Simulation summary

We ran r²SCAN+SOC on titanium on the niobium site (Ti_Nb) in HfNbCS [P-6m2] (1 in 8) and found that its substitution energy is -0.96 eV. When V substituting for Ir in Ca4IrO6 [R-3c] (1 in 4) is calculated with DFT-PBEsol, the substitution energy is -5.38 eV. We ran DFT-PBEsol on gallium on the iron site (Ga_Fe) in Cu3FeSe4 [P-43m] (1 in 4) and found that its substitution energy is 0.02 eV. We ran DFT-r2SCAN on tellurium on the cadmium site (Te_Cd) in monteponite (cadmium oxide) (1 in 16) and found that its substitution energy is 2.93 eV. We ran rev-vdW-DF2 on Sb substituting for Hf in Hf2TiSe4Te2 [C2/m] (1 in 6) (remark: doubtful: it includes the strain energy of another functional's geometry) and found that its substitution energy is 3.61 eV. We ran PET-OMat-S (machine-learned potential) on iodine on the tellurium site (I_Te) in Ba5Bi2OTe [P4/mmm] (1 in 4) and found that its substitution energy is 0.28 eV. We ran DFT-r2SCAN on Cd substituting for Ti in Ba3Ti2O6 [I4/mmm] (1 in 6) and found that its substitution energy is 2.91 eV. When platinum on the niobium site (Pt_Nb) in 211 MAX phase Nb2AlC (1 in 16) is calculated with DFT-r2SCAN, the substitution energy is 2.03 eV. When niobium on the hafnium site (Nb_Hf) (site 5 of 5) in Hf5Se7Te3 [P3m1] (1 in 15) is calculated with BEEF-vdW (remark: doubtful: it includes the strain energy of another functional's geometry), the substitution energy is 1.70 eV. When copper on the rhodium site (Cu_Rh) in Sr2Rh2Ga3 [C2/m] (1 in 8) is calculated with DFT-r2SCAN, the substitution energy is 1.14 eV. We ran PET-OMat-S (machine-learned potential) on tin on the silicon site (Sn_Si) in α-Ti3C2Si (1 in 8) and found that its substitution energy is 0.47 eV. When potassium on the calcium site (K_Ca) in CaRu2P2 [I4/mmm] (1 in 5) is calculated with TM (remark: doubtful: it includes the strain energy of another functional's geometry), the substitution energy is 2.23 eV. We ran PET-OMat-S (machine-learned potential) on scandium on the lead site (Sc_Pb) (site 2 of 2) in lead(II,IV) oxide [Pbam] (1 in 12) and found that its substitution energy is -4.55 eV. When vanadium on the tantalum site (8-fold site) in Ta4Al3 [P6/mmm] (1 in 16) is calculated with mBEEF (remark: doubtful: it includes the strain energy of another functional's geometry), the substitution energy is -0.05 eV. We ran GAM on sulfur on the carbon site (S_C) in Fe2CoGaC [P2/m] (1 in 6) (remark: doubtful: it includes the strain energy of another functional's geometry) and found that its substitution energy is 1.54 eV. When indium on the cadmium site (In_Cd) (site 1 of 2) in MgCd2Sn3O6 [P1] (1 in 4) is calculated with HSE06+D3(BJ) (remark: doubtful: it includes the strain energy of another functional's geometry), the substitution energy is 0.93 eV. We ran DFT-HSE06 on gallium on the germanium site (Ga_Ge) (8-fold site) in Y4Ni2SnGe4 [P-1] (1 in 12) and found that its substitution energy is 0.13 eV. When gold on the zinc site (Au_Zn) (10-fold site) in ZrCu2Zn10 [P-1] (1 in 20) is calculated with r²SCAN+SOC (remark: doubtful: it includes the strain energy of another functional's geometry), the substitution energy is -0.22 eV. We ran DFT-r2SCAN on tin on the antimony site (Sn_Sb) in A15 Ti3Sb (1 in 8) and found that its substitution energy is 0.42 eV. When rubidium on the barium site (Rb_Ba) (site 2 of 2) in nine-layer rhombohedral barium ruthenate (1 in 6) is calculated with DFT-r2SCAN, the substitution energy is 3.20 eV. When O substituting for N (next to 1 Cr) in LaZr2CrN4 [P21/m] (1 in 16) is calculated with DFT-HSE06, the substitution energy is -1.97 eV. We ran MACE-MPA-0 (machine-learned potential) on Pd substituting for Pt in CoPt2 [I4/mmm] (1 in 18) and found that its substitution energy is 0.11 eV. We ran r²SCAN+SOC on Pt substituting for Pd in PdTl2 [I4/mcm] (1 in 8) and found that its substitution energy is 0.30 eV. We ran r²SCAN+rVV10 on zinc on the cobalt site (Zn_Co) in NbCoB2 [Pnma] (1 in 8) and found that its substitution energy is 1.25 eV.